Compound  Case  Theory  Remark  Result
gas-phase dissociation TaCl5(NMe3)⁻ → TaCl5⁻ + NMe3  -  ωB97M-V//ωB97X-D3(BJ)  not checked against measurements  0 K dissociation energy 0.85 eV
loss of one H atom from adsorbed BH₂Cl to the Ir(111) surface, leaving BHCl* and H*  -  harmonic transition-state theory on RPBE//rev-vdW-DF2  only an estimate, as no saddle converged  log10 k_f(200 °C) in s⁻¹ 10.0; log10 k_f(300 °C) in s⁻¹ 10.5; log10 k_f(400 °C) in s⁻¹ 10.8; log10 of the reverse rate constant in s⁻¹ at 300 °C, per site at unit coverages 9.8; log10 of the probability of reaction per surface impingement from the gas at 300 °C 0.0
amorphous SiO₂ with 4.1×10¹⁴ OH/cm²  reaction [C5H13O2Si]* + Mo(PhEt)2 → [C5H13O2Si]Mo(PhEt)* + PhEt (Mo(PhEt)2 = bis(ethylbenzene)molybdenum) at a full inhibitor layer of trimethoxy(propyl)silane (bound by Si(nPr)(OMe)3 + H* → SiC5H13O2* + CH4O; 2.8 per nm²), 1.45 nm² cell  optB88-vdW//r2SCAN+rVV10  not checked against measurements; from a constrained structure, not a true saddle; one patch of a glass that a learned potential made; the slab has a lower form  apparent activation energy relative to the separated reactants 1.79 eV; E_a from the adsorbed state 2.75 eV
otherwise H-terminated Si(001)-2×1  gain peak (mostly the symmetric Si-H stretch of SiH3 bonded to Ge) in the infrared difference spectrum (after less before, reacting groups only, field normal to the surface, 20 cm-1 line width) of the step SiH3CH3(g) → SiH3* + CH3* (at neighbouring atoms of two dimers in one row (bare Ge and bare Ge)), 2.4 nm² cell  r2SCAN+rVV10  not checked against measurements; this method's intensities are noisy on Si and Ge, and weak ones by twofold or more; the product may have lower forms  increase in infrared intensity per cell (equivalent single line of the same height) 29 km/mol
InGaZnO₄ (amorphous, low density, 5.24 g/cm³)  In atom (neighbours O at 2.03, 2.14 and 2.27 Å; H at 1.94 Å; nearest metal In at 2.99 Å; 1.79 Å from the defect) at an O vacancy holding one H (charge 0; as H on metal; the missing O was bonded to 2 In and 2 Zn; nearest metals In at 1.8 Å, In at 2.2 Å, Zn at 2.3 Å, Zn at 2.5 Å and Ga at 4.0 Å)  r²SCAN  not checked against measurements; a learned potential made the glass; this method's Ga and In couplings were 30 to 70% too small in two measured radicals; the isotropic part lacks core polarization; this form is never the stable one in HSE06  ¹¹⁵In hyperfine tensor average (A_xx + A_yy + A_zz)/3 963 MHz; principal value of A(¹¹⁵In) with the smallest magnitude 932 MHz; ¹¹⁵In HFCC (intermediate-magnitude principal component) 943 MHz; principal hyperfine parameter A_ii of ¹¹⁵In (largest in magnitude) 1014 MHz
fluorinated α-Al2O3(0001), with 15.3 bridging F per nm²  etch step *AlF3 + *O + HF(g) + HF(g) → *AlF3-F + *O-H + HF(g) (HF splitting its H-F bond over AlF3 and O, with a second HF as the proton's relay), 1.37 nm² cell  rev-vdW-DF2//r2SCAN+rVV10  not checked against measurements; a surface atom is also pulled from its site  ΔE_r from isolated reactants to desorbed products 0.21 eV; reaction energy from the separated reactants to the adsorbed products, before desorption -0.04 eV; desorption energy of the product molecule 0.25 eV
sphalerite (ZnS)  interstitial H neighboring Na incorporated on the Zn sublattice, charge 0, C3v symmetry, local vibrational mode: the 3rd highest of 8, 2-fold degenerate  HSE06 at r2SCAN's lattice  -  harmonic frequency calculated in the 64-atom host supercell with one k-point 385 cm^-1
solid Cu2(C10H19N2)2 (C10H19N2 has SMILES CC(C)(C)N=C1CCC(C)(C)[N-]1)  molecular crystal, space group P21/c, 2 formula units per primitive cell  r2SCAN+rVV10//rev-vdW-DF2  the same calculation in rev-vdW-DF2 missed its lab check on differences between like compounds; melting and decomposition are ignored; a very soft mode may overstate the entropy and pressure  log₁₀(P_sat/Pa) at 25 °C -10.3; log₁₀(P_sat/Pa) at 200 °C 0.0; log₁₀(P_sat/Pa) at 250 °C 1.6; log₁₀(P_sat/Pa) at 300 °C 3.0; sublimation temperature at 1 Torr vapor pressure 541 K
amorphous In-Ga-Zn oxide (In:Ga:Zn = 1:2:1)  Ga atom (bonded to 4 O; 3.14 Å from the defect) at interstitial H (charge +1; as a hydroxyl; nearest metals Zn at 2.4 Å, Zn at 2.5 Å, Zn at 2.7 Å, Ga at 3.1 Å and Ga at 3.1 Å)  HSE06 on r2SCAN geometries  such values missed their lab check; a learned potential made the glass  ⁷¹Ga QCC (C_Q) 36.1 MHz
bare ruthenium(0001)  tris(tert-butoxy)(hydroxy)silane adsorbed, 1.01 nm² cell  transition-state theory on optB88-vdW//r2SCAN+rVV10  not checked against measurements; crowded by its periodic images  molecular desorption activation energy from the local Arrhenius slope at 250 °C 1.66 eV; 150 °C rate constant for desorption as the intact molecule, as log10(k/s⁻¹) -1.5; 250 °C rate constant for desorption as the intact molecule, as log10(k/s⁻¹) 2.3; 350 °C rate constant for desorption as the intact molecule, as log10(k/s⁻¹) 4.8; 450 °C rate constant for desorption as the intact molecule, as log10(k/s⁻¹) 6.7
aqueous cleavage of the Si-H bond of Si(SiH3)(CH3)(OH)-H (a cluster model of silicon with carbon) by F⁻  3 further explicit waters, etchant at 1 mol/L, associative path  ωB97M-V/C-PCM//B3LYP-D4  this method missed its lab check; the change with temperature is unreliable  log10 of the per-bond transition state theory rate in s⁻¹ at 80 °C in 1 M etchant 0.2
OSG network (SiCOH) of composition Si₂₇C₁₈O₄₅H₅₄ with 1.5 silicon atoms per CH3 group  reaction Si-O + H2 → Si-H + H-O of one molecule with one Si-O bond, at one 1.64 Å bond picked as typical, with the attacked Si bonded to 3 O and 1 C, and the leaving O to 2 Si at an angle of 134° to the bond  r2SCAN+rVV10  this method missed its lab check on reaction energies; the glass is a bond-switching model  overall reaction energy from the free gas molecule and guest-free glass to the product (negative if downhill) 1.17 eV
gaseous PMe2(SMe)  name: (methanethiolato)dimethylphosphine  ωB97M-V//ωB97X-D3(BJ)  -  S 3p contribution to the orbital from which the electron is removed in vertical ionisation 46 %; P 3p contribution to the orbital from which the electron is removed in vertical ionisation 31 %; P 3s contribution to the orbital from which the electron is removed in vertical ionisation 7 %; H 1s contribution to the orbital from which the electron is removed in vertical ionisation 7 %; C 2p contribution to the orbital from which the electron is removed in vertical ionisation 6 %; r_rms of the orbital vacated on vertical ionisation 1.9 Å
rock-salt ZnO doped with 50 at.% Mg (cation basis)  stress-free, one quasi-random Zn24Mg24O48 cell  DFT-LDA  the same calculation in r2SCAN+rVV10 missed its lab check  energy relative to the wurtzite phase -33.7 meV per formula unit
cyclo[C(CH₂)CHCHCHCH]* + * → cyclo[C(CH₂)CCHCHCH]* + H* on Al₃Sc(111) (Al/Sc-terminated)  -  rev-vdW-DF2  not checked against measurements  ΔE of reaction with adsorbates at infinite separation 0.09 eV
gaseous AlH(NH2)⁺  singlet, cation of: amidohydridoaluminium  ωB97X-D3(BJ)  -  zero-point vibrational energy 0.858 eV; lowest vibrational frequency in the harmonic approximation 387 cm^-1; highest harmonic frequency 3649 cm^-1